First-principles data

Compound; Symmetry; Theory; Energy of mixing from Ti8Al2C3N3 and Ti8V2C3N3 in the P3m1 structure [meV/atom]
Ti8AlVC3N3; P3m1, #156; GFN1-xTB (tight binding); 6.379